Compound  Symmetry  Case  Functional  Formation enthalpy [eV]
Ga4AlAs2Sb3  Cm  neutral Al(Ga) center (next to 4 Sb), 30-atom cell, from the pure elements  DFT-r2SCAN  0.0
Y3Au7Ga4  P-1  neutral V(Y) center (site 2 of 2), 28-atom cell, from the pure elements  DFT-PBEsol  3.5
PbRu2ZrO6  R3  neutral V(Pb) center, 40-atom cell, from the pure elements  DFT-r2SCAN  1.0
Pd5CuSe8  I-4m2  neutral V(Pd) center (4-fold site), 28-atom cell, from the pure elements  DFT-r2SCAN  0.6